First-principles data

1. vapor-phase elimination of atomic F from SiFClBrI to give SiClBrI: B2GP-PLYP-D3(BJ)//ωB97X-D3(BJ) (remark: not checked against measurements) bond dissociation energy at 0 K 6.29 eV
2. vapor-phase elimination of atomic O from AsOI to give AsI: ωB97M-V//ωB97X-D3(BJ) (remark: not checked against measurements) bond dissociation energy at 0 K 4.91 eV
3. vapor-phase GeCl(OH) splitting into neutral GeCl and OH fragments: r²SCAN-D4//ωB97X-D3(BJ) (remark: not checked against measurements) bond dissociation energy at 0 K 4.39 eV
4. the gas-phase dissociation C5F10O → i-C3F7 + CF3CO, parent molecule: perfluoro(3-methyl-2-butanone): PBE0-D3(BJ)//ωB97X-D3(BJ) (remark: not checked against measurements) bond dissociation energy at 0 K 3.08 eV